{"compound": "FeZrTe", "space_group": "F-43m", "method": "DFT (r2SCAN)", "modulus of rigidity (G) [GPa]": 82, "tensile modulus [GPa]": 207}
{"compound": "CaB3O5(OH)", "space_group": "Pna21", "method": "DFT (r2SCAN)", "modulus of rigidity (G) [GPa]": 54, "tensile modulus [GPa]": 139}
{"compound": "orthorhombic Ge3SiO8", "space_group": "Pmmm", "method": "DFT (r2SCAN)", "modulus of rigidity (G) [GPa]": 164, "tensile modulus [GPa]": 408}
{"compound": "Ge3N4", "space_group": "P-43m", "method": "DFT (r2SCAN)", "modulus of rigidity (G) [GPa]": 110, "tensile modulus [GPa]": 273, "observed": "Ge3N4 (γ, spinel, Fd-3m): shear modulus 141 GPa (nanoindentation)"}
{"compound": "monoclinic HgAsO2", "space_group": "P2_1/c", "method": "r2SCAN+rVV10", "modulus of rigidity (G) [GPa]": 12, "tensile modulus [GPa]": 32}
{"compound": "rhombohedral Pt3Cs4S5", "space_group": "R-3", "method": "DFT (r2SCAN)", "modulus of rigidity (G) [GPa]": 7, "tensile modulus [GPa]": 18}
{"compound": "MoSi2-type CuHf2", "space_group": "I4/mmm", "method": "r2SCAN+rVV10", "modulus of rigidity (G) [GPa]": 62, "tensile modulus [GPa]": 161}
{"compound": "monoclinic ScAgSi2O6", "space_group": "C2/c", "method": "DFT (r2SCAN)", "modulus of rigidity (G) [GPa]": 57, "tensile modulus [GPa]": 148}